First-principles data

[PET-MAD-S 1.6 (machine-learned potential)] TiV3C2P2 (P3m1): volume = 11.4 Å³/atom